Formula; Space group; Case; Functional; Remark; Surface energy per unit area [J m-2]; experimental value
InAlP2; Pmc21; (110)-oriented surface, 10.4-Å-thick slab; SevenNet-l3i5 (machine-learned potential); -; 0.65; -
Hf5CN4; I4/m; (110)-oriented surface, 5.1-Å-thick slab; DFT-PBE; -; 2.03; -
quartz (SiO2); P3221; (0001)-oriented surface, 5.5-Å-thick slab; SevenNet-0 (machine-learned potential); -; 2.22; SiO2 (quartz, P3121): mean surface energy = 0.78 J/m² (powder)
B2 AuMg; Pm-3m; (110)-oriented surface, 18.4-Å-thick slab; optB86b-vdW; doubtful: it includes the strain energy of another functional's geometry; 1.05; -
TaWN2; P-6m2; (11-20) surface, 7.3 Å film; DFT-PBEsol; doubtful: it includes the strain energy of another functional's geometry; 2.54; -
Co2NiCu2; Immm; (001)-oriented surface, 6.2-Å-thick slab; EAM (force field); -; 2.28; -
Pb2SSe; R-3m; (11-20) surface, 6.4 Å film; SevenNet-l3i5 (machine-learned potential); -; 0.50; -
Si3C2Ge; Imm2; (100)-oriented surface, 9.6-Å-thick slab; PET-OMAD-S (machine-learned potential); -; 1.57; -
Fe3CoPtNi; Amm2; (010) surface, 3.7 Å film; EAM (force field); -; 2.21; -
ZnCdO2; P4/mmm; (110) surface, 4.5 Å film; DFT-PBEsol; -; 0.57; -
ZnTiO3; Pna21; (010)-oriented surface, 5.1-Å-thick slab; DFT-PBE; -; 0.88; -
BaCO3; Pnma; (001) surface, 4.4 Å film; DFT (LDA); -; 0.62; -
LaAgOS; P4/nmm; (100)-oriented surface, 4.0-Å-thick slab; PET-OMAD-S (machine-learned potential); -; 0.46; -
PdNiSi2; P21/m; (001)-oriented surface, 17.5-Å-thick slab; DFT-PBEsol; -; 1.92; -
ZnSb2O6; P42/mnm; (100) surface, 7.0 Å film; DFT-PBEsol; -; 1.15; -
Na4AgCl5; Immm; (100) surface, 4.0 Å film; PBE+D3(BJ); doubtful: it includes the strain energy of another functional's geometry; 0.38; -
C40 NbSi2; P6422; (0001) surface, 4.4 Å film; DFT-PBEsol; -; 2.36; -
ZrNiSi2; Pmn21; (100)-oriented surface, 5.8-Å-thick slab; DFT-PBEsol; doubtful: it includes the strain energy of another functional's geometry; 1.70; -
LiAg2Br3; Cmmm; (010)-oriented surface, 8.4-Å-thick slab; DFT-PBE; doubtful: it includes the strain energy of another functional's geometry; 0.07; -
Ti4InC2Sb; P-6m2; (11-20) surface, 4.8 Å film; DFT-PBE; -; 1.86; -
1T'-TaTe2; C2/m; (010)-oriented surface, 7.2-Å-thick slab; DFT-PBE; doubtful: it includes the strain energy of another functional's geometry; 0.51; -
B2 NiAl; -; (110)-oriented surface, 10.2-Å-thick slab; DFT-PBE; -; 1.59; -
AlBN2; Cm; (010)-oriented surface, 5.3-Å-thick slab; DFT-r2SCAN; -; 1.90; -
Ag2CuAl; P3m1; (11-20) surface, 4.2 Å film; EAM (force field); -; 1.27; -
Ta2NbC3; P-3m1; (10-10)-oriented surface, 5.4-Å-thick slab; DFT (LDA); doubtful: it includes the strain energy of another functional's geometry; 3.81; -
FeSi-type MnSi; -; (001)-oriented surface, 6.8-Å-thick slab; PW91; doubtful: it includes the strain energy of another functional's geometry; 2.00; -
AlGaMgO4; R3m; (11-20)-oriented surface, 7.9-Å-thick slab; DFT (LDA); doubtful: it includes the strain energy of another functional's geometry; 1.33; -
Cd2Zn3S5; R3m; (11-20)-oriented surface, 3.9-Å-thick slab; PBE+D3(BJ); doubtful: it includes the strain energy of another functional's geometry; 0.48; -
MgIn2N2; R-3m; (11-20) surface, 8.3 Å film; DFT-PBE; -; 1.10; -
ScInN2; C2/m; (010)-oriented surface, 8.1-Å-thick slab; DFT-PBEsol; -; 2.28; -
W2GeSi3; Amm2; (010)-oriented surface, 9.2-Å-thick slab; DFT-PBEsol; doubtful: it includes the strain energy of another functional's geometry; 2.37; -
TiNb2N3; Cmcm; (010)-oriented surface, 7.6-Å-thick slab; PET-OMAD-S (machine-learned potential); -; 2.01; -